DFT results

Q: What does ωB97X-D3(BJ) give for gaseous GeCl3(hfac) (name: trichloro(hexafluoroacetylacetonato)germane)?
A: The Ge Hirshfeld charge is 0.49 e, the Hirshfeld q_min(Cl) is -0.09 e, the most positive Cl net atomic charge by Hirshfeld partitioning is -0.08 e and the Hirshfeld charge on the hexafluoroacetylacetonato ligand is -0.21 e.